At the MACE-MPA-0 (machine-learned potential) level, Ba2VO4 (I4/mmm) shows an atomic volume of 15.8 Å³ per atom.